Computed values

* Ta2VO6 in P-31m: r2SCAN+U distance to the convex hull 88 meV/atom, density 7.96 g cm⁻³, ΔEf with SOC -2.941 eV/atom
* InPt₂La₂ in Cmmm, #65: DFT (r2SCAN) average Bader volume of La 22.2 Å3, average Bader volume of Pt 25.7 Å3, average Bader volume of In 32.0 Å3
* HfTiMnRh in P4mm: DFT (r2SCAN) N(EF) 0.19 per eV per atom
* NbOIBr₂ in C2, #5: r2SCAN+SOC valence-band spin splitting 90 meV, k-linear spin-splitting coefficient of the valence band 0.38 eV Å, spin splitting ΔCB 7 meV
* VCrGa₂O₆ in R3, #146: r2SCAN+U magnetic moment on the chromium atom 2.48 μB, magnetic moment on the vanadium atom 1.55 μB
* Fe₂ZnF₆ in P2₁/c, #14: r2SCAN+U shifted to the HSE06 gap refractive index nb at 589 nm 1.51, n(589 nm) at 54° from c 1.53, refractive index at 589 nm for light polarized at 23° to a 1.54
* Zn₃Cr₂V₄C₃ in C2/c, #15: DFT (r2SCAN) 2p orbital population per C atom (occupied states) 3.3, centre of gravity of the occupied C 2p states with respect to the Fermi energy -4.61 eV
* B2 AlOs: DFT (r2SCAN) average Bader volume of Os 22.8 Å3, average Bader volume of Al 4.1 Å3
* Ti2CrGe6 in C222: DFT (r2SCAN) (remark: metallic, and in good metals electrons carry most of the heat) B/G ratio 1.18, longitudinal speed of sound 5.76 km/s, transverse sound velocity 3.64 km/s, average elastic wave velocity vm 4.00 km/s, θ_Debye 478 K, minimum lattice thermal conductivity κ_min 1.2 W/(m·K)
* In2Al in C2/c: DFT (r2SCAN) lightness in the CIE L*a*b* color space 96, colour parameter a* 0.00, CIE b* 0.00, CIELAB chroma 0.00
* AgBa₄P in P4/mmm, #123: DFT (r2SCAN) shortest Ba–P bond length 3.35 Å, shortest Ba–Ag bond length 3.50 Å
* Pb3OSeS in P21/m: r2SCAN+rVV10 shortest Pb–O bond length 2.25 Å, shortest Pb–S bond length 2.69 Å, shortest Pb–Se bond length 2.93 Å
* orthorhombic vanadium(III) phosphate in Cmcm, #63: r2SCAN+U 3d orbital population per V atom (occupied states) 3.1, V 3d-band center vs. VBM (occupied states) -2.24 eV, 3p orbital population per P atom (occupied states) 1.0, P 3p-band center vs. VBM (occupied states) -6.71 eV, 2p orbital population per O atom (occupied states) 5.0, O 2p-band center vs. VBM (occupied states) -4.45 eV
* Eu₂(C₄O₄)₂(C₂O₄)·4H₂O in P2₁/c, #14: r2SCAN+rVV10 effective electron mass in the b direction 12 m₀, effective mass of electrons in the [101̄] direction 15 m₀
* ordered Hf₀.₅Zr₀.₅Sb₀.₅As₀.₅ in P6₃mc, #186: DFT (r2SCAN) intensity reflection coefficient at 450 nm 46 %, intensity reflection coefficient at 550 nm 46 %, intensity reflection coefficient at 633 nm 46 %, intensity reflection coefficient at 650 nm 47 %
* AgFr₂Cl₄ in P4/mmm, #123: r2SCAN+rVV10 EFG Vzz (Fr) 7.22 ×10²¹ V/m², quadrupole asymmetry parameter for francium 0.36, EFG Vzz (Ag) 5.53 ×10²¹ V/m², quadrupole asymmetry parameter for silver 0.00, EFG Vzz (Cl) 15.0 ×10²¹ V/m², quadrupole asymmetry parameter for chlorine 0.19
* La3Zn2Al4 in C2/m: DFT (r2SCAN) log-log slope of magnetic moment versus volume -0.52, K 58.6 GPa
* TaHf₄Sc₃N₈ in R3̄m, #166: DFT (r2SCAN) incompressibility 262 GPa
* La8Co3Ir2 in C2/m, 193Ir Mössbauer spectrum: DFT (r2SCAN) Ir isomer shift relative to Ir metal 3.45 mm/s
* GaRuCoSi in F4̄3m, #216: DFT (r2SCAN) 3d orbital population per Co atom (occupied states) 8.0, centre of gravity of the occupied Co 3d states with respect to the Fermi energy -2.24 eV, 4d orbital population per Ru atom (occupied states) 7.6, centre of gravity of the occupied Ru 4d states with respect to the Fermi energy -3.28 eV, 4s orbital population per Ga atom (occupied states) 1.0, centre of gravity of the occupied Ga 4s states with respect to the Fermi energy -8.56 eV
* BiAc₂Tl₃S₆ in C2/m, #12: r2SCAN+rVV10 shifted to the HSE06 gap n(589 nm) at 52° from c 3.08, refractive index nb at 589 nm 3.08, refractive index at 589 nm for light polarized at 33° to a 3.13
* Zr2Ru5SiB2 in P4/mbm: DFT (r2SCAN) unscreened Drude plasma energy 3.40 eV, minimum principal-axis bare plasma energy ħω_p,min 2.27 eV, ħω of the lowest plasmon 22.63 eV, solar absorptance of an opaque sample 50 %, daylight transmittance of a 10 nm film 21 %, spectral width of the hyperbolic regime 0.00 eV
* YK₃As₂S₈ in C2/c, #15: r2SCAN+rVV10 average Bader charge of K 0.84 e, average Bader charge of Y 2.04 e, average Bader charge of As 1.21 e, average Bader charge of S -0.87 e
* SnZnNi₄ in C2/m, #12: DFT (r2SCAN) formation energy per atom -0.07 eV/atom